Calculated properties

amorphous SiO2 with 4.1 OH groups per square nanometer, reaction O-H* + BCl3 → O-BCl2* + HCl (first ligand exchange), cell cross-section 1.45 nm² parallel to the surface by ωB97M-V//r2SCAN+rVV10 (remark: r2SCAN+rVV10 missed its lab check on barriers; one patch of a glass that a learned potential made) → energy barrier measured from the adsorbed state 0.37 eV, transition state energy with respect to the isolated reactants -0.43 eV, activation energy of the reverse reaction starting from an intermediate 0.42 eV, overall energy barrier including desorption (largest rise from any state to a later one) 0.37 eV
gas-phase ion-pair dissociation e⁻ + SbClBr2 → SbBr2⁺ + Cl⁻ + e⁻ by PBE0-D3(BJ)//ωB97X-D3(BJ) (remark: not checked against measurements) → thermodynamic threshold energy at 0 K 7.87 eV
copper dialuminide (I4/mcm, No. 140), randomly distributed Al vacancies, concentration 9% on the aluminum sublattice, 6.2 per 100 sites overall, frozen ions, orientationally averaged by PBEsol + Kubo-Greenwood (remark: not checked against measurements) → ρ_res 25.5 uOhm cm, residual resistivity per unit defect concentration 4.1 μΩ cm per % of sites
freestanding (111)-oriented ZrO2 thin film 6 cation layers thick, cut from the ferroelectric orthorhombic Pca2_1 phase, polar c axis, 1×2 supercell, 2 OH⁻ adsorbed on the positive surface and as many H⁺ on the negative surface per 92 Å² cell by r2SCAN+rVV10 (remark: not checked against measurements) → polar displacement at the film centre normalised to bulk, projected on the bulk polarisation direction 103 %, in-plane cation–anion polar displacement magnitude δ∥ at the film center 0.238 angstrom, out-of-plane cation displacement relative to the anions at the slab centre (towards the positive face) 0.181 angstrom
tetragonal (P42/nmc) Hf0.5Zr0.5O2, clamped to the polar phase's (111) plane at -1% biaxial strain, in its own lowest orientation, one quasi-random Hf16Zr16O64 cell by DFT-PBEsol (remark: not checked against measurements) → ε∞ (mean) 5.38
a 6-atom Pt cluster on monolayer WS2, unreacted with the surface by DFT-PBEsol (remark: the same calculation in r2SCAN+rVV10 missed its lab check; the program warned about an electronic state) → energy of the heaped or upright form less the flat-lying form -1.28 eV
Cl-passivated 2×1 Si(100) surface with each dimer atom capped by a single Cl, one impact of a neutral 50 eV Ar atom, incident at 75° from the normal, on a line that passes 0.97 Å from Cl 1.9 Å above the top and 0.70 Å from Cl 1.9 Å above the top, slab at 0 K, depths below the host's highest atom, negative above it by r2SCAN molecular dynamics (remark: one trajectory, not a mean) → projectile kinetic energy Ek at time 25.9 fs 49.74 eV, projectile kinetic energy Ek at time 30.1 fs 48.75 eV, projectile kinetic energy Ek at time 51.5 fs 46.02 eV, projectile kinetic energy Ek at time 56.9 fs 41.87 eV, projectile kinetic energy Ek at time 69.5 fs 44.28 eV, projectile kinetic energy Ek at time 96.2 fs 44.43 eV
molybdenum (Im-3m, No. 229), [1-10]-oriented step edge on the (110) face, 1 ML high, unreconstructed by LDA on rescaled PBEsol geometries (remark: not checked against measurements; not resolved from the numerical error) → inverse-square step repulsion constant A (A/w² contribution to the step energy per length at separation w) -288 meV Å
vacant O site in a stack of (010)-oriented monoclinic HfO2 between TiN(001) contacts with 7.5×10¹⁴ more O atoms per cm², interface #1, 7.4 Å from the electrode's outermost atomic layer, in the monoclinic phase of HfO2, CN = 3 (Hf), 9.4×10¹³/cm² by LAK (remark: one site in one model; another charge is nearly as low) → defect charge state with EF aligned to the electrode Fermi level 1 e, number of electrons transferred from the defect to the electrode (Bader) 0.36
wurtzite GaN with Y on 16.7% of the cation sites, stress-free, one quasi-random Ga40Y8N48 cell by DFT-HSE06 (remark: this method missed its lab check) → computed band gap (counting any defect levels) 3.13 eV
gas-phase ligand exchange Ru(C2H5)Cp(CO)2 + AlH3 → RuH(C2H5)(CO)2 + AlH2Cp by PBE0-D3(BJ)//ωB97X-D3(BJ) (ωB97X-V for some structures) (remark: not checked against measurements) → heat of reaction ΔH at 298 K 92.0 kJ mol⁻¹
Pb-doped monoclinic ZrO2 (P21/c) with Pb on 3.12% of cation sites and charge-compensating vacancies on 1.56% of O sites, zero external stress, random alloy modelled by one Zr31PbO63 SQS by DFT-HSE06 (remark: not checked against measurements) → shortest lattice parameter of the pseudocubic cell 5.147 angstrom, intermediate pseudocubic lattice parameter 5.221 angstrom, longest pseudocubic lattice parameter 5.325 angstrom
amorphous Si3N4 substrate covered with NH2 at 4.3 per nm² and NH at 4.3 per nm², etch step (*N)SiF3 + HF(g) + NH3(g) → *NH + NH3(g) + SiF4(g) (HF breaking the last Si-N back bond, with NH3 as the proton's relay; once the site has reacted with 2 HF; the site also has a dative bond to *NH2), reacting Si initially bonded to three F (1.61, 1.61, 1.63 Å) and two N (1.73, 2.15 Å), breaking the 1.73 Å bond, cell area 1.16 nm² by transition-state theory on HSE06-D3(BJ)//r2SCAN+rVV10 (remark: r2SCAN+rVV10 missed its lab check on barriers; a higher saddle may lie on the way; its edge-sharing tetrahedra may be unusually reactive; one patch of a glass that a learned potential made; one site of one small amorphous model; the surface is metastable, as it has a lower form) → log10 k (k in s⁻¹, reaction from the adsorbed state, 25 °C) -7.8, log10 k (k in s⁻¹, reaction from the adsorbed state, 250 °C) 0.5, log10 k (k in s⁻¹, reaction from the adsorbed state, 600 °C) 5.0
L21 Ni2NbAl, r2SCAN-optimized geometry by HSE06 + Boltzmann transport with a constant mean free path (remark: not checked against measurements; the lattice has imaginary phonons at 295 K in one or more functionals) → transverse ordinary magnetoresistance Δρ/ρ0 (three-axis mean, B × mean free path = 100 T·nm) 0.71 %, transverse ordinary magnetoresistance Δρ/ρ0 (three-axis mean, B × mean free path = 1000 T·nm) 39 %, orbital Δρ/ρ (B ∥ I, three-axis average, Bℓ = 100 T nm) 0.29 %, orbital Δρ/ρ (B ∥ I, three-axis average, Bℓ = 1000 T nm) 5.3 %
amorphous InGaZnO4 (cooled at 270 K/ps), O atom (bonded to 3 In and 1 Zn at 2.02 to 2.32 Å), defect-free, quenched sample 7 by HSE06 on r2SCAN geometries (remark: such values missed their lab check; a learned potential made the glass) → C_Q(¹⁷O) -3.74 MHz
surface decomposition of CH3NC(CH3)N* to CH3NC(CH2)N* + H* on the Al termination of RuAl(100) by rev-vdW-DF2 → C-H bond length in the transition state (breaking bond) 1.55 angstrom, rigid-slab imaginary frequency at the first-order saddle point, given as a positive number 1304 cm-1, Q_ads^TS (Bader, net) -2.27 e, zero-point vibrational energy correction to the forward reaction barrier -0.16 eV